Calculated properties

otherwise H-covered Ge(001)-2×1, reaction Ge2H6(g) → Ge2H5* + H* (dissociative adsorption) at the two atoms of one dimer (bare Ge and bare Ge), 2.56 nm² cell; r²SCAN+rVV10; ZPE correction to the activation barrier, relative to the adsorbed state -0.04 eV; ZPE correction to the apparent activation barrier, measured from the separated reactants -0.03 eV; zero-point correction to E_ads before reaction 0.01 eV; zero-point vibrational contribution to the energy of reaction, with the separated reactants as the zero of energy and the product as the final state 0.03 eV
otherwise H-saturated Si(110), reaction SiH3Cl(g) → SiH2Cl* + H* (dissociative adsorption) at two bonded surface atoms (bare Si and bare Si), 1.25 nm² surface cell; r²SCAN+rVV10; ZPE correction to the activation barrier, relative to the adsorbed state -0.01 eV; ZPE correction to the apparent activation barrier, measured from the separated reactants 0.02 eV; zero-point correction to E_ads before reaction 0.03 eV; zero-point vibrational contribution to the energy of reaction, with the separated reactants as the zero of energy and the product as the final state 0.05 eV
a-SiO2 with F at an areal density of 4.1 × 10¹⁴ cm⁻², etch step (*O)2SiF2 + H2O(g) → (*O)SiF2(OH) + *OH (H2O breaking the Si-O back bond), central Si with r(Si–F) = 1.56, 1.58 Å and r(Si–O) = 1.60, 1.61 Å before reaction, scissile bond 1.61 Å, A_cell = 1.45 nm²; r²SCAN+rVV10 (remark: one patch of a glass that a learned potential made; one site of one small amorphous model; the surface is metastable, as it has a lower form); zero-point energy correction to the barrier relative to the adsorbed reactant -0.08 eV; change in zero-point energy from the separated reactants to the transition state -0.01 eV; ΔZPE for reactant adsorption 0.08 eV; zero-point energy difference, product minus isolated reactants 0.07 eV
NH2/NH-terminated β-Si3N4(0001) (6.0 NH2 nm⁻², 6.0 NH nm⁻²), reaction N-H* + Hf(NEtMe)4 → N-Hf(NEtMe)3* + HNEtMe (first ligand exchange), 1.50 nm² surface cell; r²SCAN+rVV10; ZPE correction to the activation barrier, relative to the adsorbed state -0.08 eV; ZPE correction to the apparent activation barrier, measured from the separated reactants -0.08 eV; zero-point correction to E_ads before reaction 0.01 eV; difference in zero-point energy between the separated products and the separated reactants (products minus reactants) 0.01 eV
otherwise hydrogen-covered silicon (001)-(2×1) surface with a germanium top layer, reaction SnH2* → Sn* + H2(g) (elimination from an adsorbed fragment; the group's H leaves with one of its own H atoms) bridging neighbouring atoms of two dimers in one row (Ge and Ge), 2.36 nm² surface cell; r²SCAN+rVV10; ZPE contribution to the activation energy -0.09 eV; ZPE contribution to the reaction energy, taken to the separated products -0.08 eV
Pt(111) with 5.6 Cl per nm² on its terrace, etch step *PtCl + *Cl → PtCl2(g) (the Pt is an adatom, and takes Cl from the terrace), 1.07 nm² cell; r²SCAN+rVV10 (remark: its electronic state is in doubt; the saddle may be that of another motion); zero-point-energy contribution to the activation barrier -0.01 eV
amorphous-phase HfO2, θ(F) = 6.7 nm⁻², ligand transfer F* + HI → I* + HF, which hands I to a top Hf atom (originally bonded to 5 F and 1 O), 1.19 nm² surface cell; r²SCAN+rVV10 (remark: one patch of a glass that a learned potential made; the saddle covers only part of the step; the surface is metastable, as it has a lower form); ZPE correction to the activation energy from the adsorbed state -0.02 eV; zero-point vibrational energy correction to the TS energy, with separated reactants as the zero of energy 0.01 eV
bilayer-stepped 4H-SiC(0001), otherwise H-saturated, reaction BH2* → BH* + H* (decomposition of an adsorbed fragment; the group's H moves to a surface C atom that is two bonds from its site) at two neighbouring atoms of a step's edge (C-BH2 and bare C), 2.62 nm² surface cell; r²SCAN+rVV10; ZPE contribution to the activation energy -0.11 eV